Crystal; Case; Method; Remark; d(Ti–N) at the TS (bond cleaved) [angstrom]; Lower bound on the imaginary frequency of the transition state [cm⁻¹]
Cu(110) clean surface; reaction Ti(NMe2)4 → Ti(NMe2)3* + NMe2* (dissociative adsorption), A = 1.08 nm² per surface cell; r2SCAN+rVV10; "a structure isn't fully relaxed; crowded by its periodic images"; 2.80; 141